{"formula": "HfZr2Ta2O11", "sg": "C2", "case": "temperature: 300", "xc": "Boltzmann equation in the hybrid HSE06", "mean lattice thermal conductivity at 300 K by the Boltzmann equation in HSE06 [W/(m K)]": 8.39, "lattice thermal conductivity in its worst direction at 300 K by the Boltzmann equation in HSE06 [W/(m K)]": 2.58, "ratio of the best direction's lattice thermal conductivity to the worst's at 300 K by the Boltzmann equation in HSE06": 4.45, "mean width of the phonons, as a share of their frequency, at 300 K by the Boltzmann equation in HSE06 [%]": 1.98, "share of the lattice thermal conductivity that is tunnelling between modes at 300 K by the Boltzmann equation in HSE06 [%]": 6.67}
{"formula": "Ba₃Tm₂Lu₂O₉", "sg": "R3, No. 146", "case": "temperature: 300", "xc": "Boltzmann equation in the hybrid HSE06", "mean lattice thermal conductivity at 300 K by the Boltzmann equation in HSE06 [W/(m K)]": 1.45, "lattice thermal conductivity in its worst direction at 300 K by the Boltzmann equation in HSE06 [W/(m K)]": 1.30, "ratio of the best direction's lattice thermal conductivity to the worst's at 300 K by the Boltzmann equation in HSE06": 1.34, "mean width of the phonons, as a share of their frequency, in HSE06 at 300 K [%]": 6.8, "share of the lattice thermal conductivity that is tunnelling between modes in HSE06 at 300 K [%]": 35}
{"formula": "pyrochlore Pr₂Pt₂O₇", "case": "temperature: 300", "xc": "Boltzmann equation in the hybrid HSE06", "mean lattice thermal conductivity at 300 K by the Boltzmann equation in HSE06 [W/(m K)]": 13.81, "lattice thermal conductivity in its worst direction at 300 K by the Boltzmann equation in HSE06 [W/(m K)]": 13.81, "ratio of the best direction's lattice thermal conductivity to the worst's at 300 K by the Boltzmann equation in HSE06": 1.00, "mean width of the phonons, as a share of their frequency, at 300 K by the Boltzmann equation in HSE06 [%]": 1.50, "share of the lattice thermal conductivity that is tunnelling between modes at 300 K by the Boltzmann equation in HSE06 [%]": 4.00}
{"formula": "Na2AgAuO4", "sg": "P2/m", "case": "temperature: 300", "xc": "Boltzmann equation in the hybrid HSE06", "mean lattice thermal conductivity at 300 K by the Boltzmann equation in HSE06 [W/(m K)]": 12.44, "lattice thermal conductivity in HSE06 at 300 K in the worst direction [W/(m K)]": 2.50, "ratio of the lattice thermal conductivity in HSE06 at 300 K in the best direction to that in the worst": 12.2, "mean width of the phonons, as a share of their frequency, in HSE06 at 300 K [%]": 2.8, "share of the lattice thermal conductivity that is tunnelling between modes at 300 K by the Boltzmann equation in HSE06 [%]": 2.43}
{"formula": "PtSiS", "sg": "P213", "case": "temperature: 300", "xc": "Boltzmann equation in the hybrid HSE06", "mean lattice thermal conductivity at 300 K by the Boltzmann equation in HSE06 [W/(m K)]": 47.23, "lattice thermal conductivity in its worst direction at 300 K by the Boltzmann equation in HSE06 [W/(m K)]": 47.23, "ratio of the best direction's lattice thermal conductivity to the worst's at 300 K by the Boltzmann equation in HSE06": 1.00, "mean width of the phonons, as a share of their frequency, at 300 K by the Boltzmann equation in HSE06 [%]": 0.20, "share of the lattice thermal conductivity that is tunnelling between modes at 300 K by the Boltzmann equation in HSE06 [%]": 0.00}
{"formula": "ZnAu₂GeS₄", "sg": "P4̄, No. 81", "case": "temperature: 300", "xc": "Boltzmann equation in the hybrid HSE06", "remark": "relaxed again to a volume 12% larger than its try's", "mean lattice thermal conductivity at 300 K by the Boltzmann equation in HSE06 [W/(m K)]": 4.78, "lattice thermal conductivity in HSE06 at 300 K in the worst direction [W/(m K)]": 3.88, "ratio of the lattice thermal conductivity in HSE06 at 300 K in the best direction to that in the worst": 1.7, "mean width of the phonons, as a share of their frequency, in HSE06 at 300 K [%]": 1.4, "share of the lattice thermal conductivity that is tunnelling between modes at 300 K by the Boltzmann equation in HSE06 [%]": 1.02}
{"formula": "Sr₄Mn₃O₁₀", "sg": "Cmce, No. 64", "case": "temperature: 300", "xc": "Boltzmann equation in the hybrid HSE06", "remark": "without scattering by spins", "mean lattice thermal conductivity at 300 K by the Boltzmann equation in HSE06 [W/(m K)]": 1.82, "lattice thermal conductivity in its worst direction at 300 K by the Boltzmann equation in HSE06 [W/(m K)]": 1.18, "ratio of the best direction's lattice thermal conductivity to the worst's at 300 K by the Boltzmann equation in HSE06": 1.97}
{"formula": "cassiterite (tin dioxide)", "case": "temperature: 300, grain: 20", "xc": "Boltzmann equation in the hybrid HSE06", "mean lattice thermal conductivity at 300 K by the Boltzmann equation in HSE06 [W/(m K)]": 46.90, "lattice thermal conductivity in its worst direction at 300 K by the Boltzmann equation in HSE06 [W/(m K)]": 39.71, "ratio of the best direction's lattice thermal conductivity to the worst's at 300 K by the Boltzmann equation in HSE06": 1.54, "mean width of the phonons, as a share of their frequency, at 300 K by the Boltzmann equation in HSE06 [%]": 0.69, "share of the lattice thermal conductivity that is tunnelling between modes at 300 K by the Boltzmann equation in HSE06 [%]": 0.36, "mean lattice thermal conductivity in HSE06 at 300 K in grains of 20 nm [W/(m K)]": 12.3, "experiment": "thermal conductivity = 30.3 W/(m K) (ceramic, 311 K, 98% SnO2, bulk density 6.62 g/cm3)"}